DFT results

| Formula | Space group | System | Functional | Remark | Compression modulus [GPa] | measured |
|---|---|---|---|---|---|---|
| SbV$_3$ | #63 | - | PBEsol | - | 159 | - |
| CdGeNSr$_2$ | #11 | - | PET-OMat-S (machine-learned potential) | - | 42 | - |
| TiSnPt2S8 | C2/m | - | PET-OMAD-S+D3(BJ) (machine-learned potential) | - | 51 | - |
| N$_4$PScZn$_2$ | #82 | lattice fixed to that of Zn$_2$GaPN$_4$ | MACE-MPA-0 (machine-learned potential) | - | 189 | - |
| NiFe6Ge6 | Immm | - | MACE-MPA-0 (machine-learned potential) | - | 127 | - |
| Fe$_3$Ni$_2$ | #166 | - | MACE-MPA-0 (machine-learned potential) | - | 156 | Fe0.60Ni0.40 (alloy, Fm-3m): bulk modulus = 129 GPa (paramagnetic-state modulus) |
| C$_6$H$_{18}$B$_3$Cl$_6$N$_3$Si$_3$ | #161 | - | SevenNet-0+D3(BJ) (machine-learned potential) | - | 12 | - |
| SeTeV | #156 | - | rVV10 | doubtful: the cell is unstable against strain in DFT | 35 | - |
| In5MnPt6 | Immm | - | SevenNet-0 (machine-learned potential) | doubtful: it relaxed to a cell whose proportions differ from the given one's by over 8% | 151 | - |
| Pb5Bi2OSe | P4/mmm | - | PBEsol | - | 52 | - |
| Fe$_3$IrSi$_4$ | #146 | - | PET-OMat-S (machine-learned potential) | - | 201 | - |
| AlZn$_4$Zr$_5$ | #123 | - | r2SCAN | doubtful: the result may have an error that comes from the set-up or the analysis | 99 | - |